When a sheet of PbFI is calculated with DFT (LDA), the conduction-band effective mass is 0.28 m_0.
When C₂₈H₂₂O₂S₄ in P2₁/c is calculated with r2SCAN+rVV10, the conduction-band effective mass is 2.74 m_0.